Calculated properties

Calculations on a Zn atom (bonded to 4 O; 3.51 Å from the defect) at an O vacancy (charge +2; the missing O was bonded to 3 In and 1 Zn; nearest metals In at 2.2 Å, In at 2.4 Å, In at 2.8 Å, In at 3.3 Å and Zn at 3.5 Å) in amorphous InGaZnO4 of low density (5.53 g/cm³) with HSE06 on r2SCAN geometries (remark: such values missed their lab check; a learned potential made the glass; includes a lasting rearrangement of the glass) yield a ⁶⁷Zn C_Q of 30.3 MHz.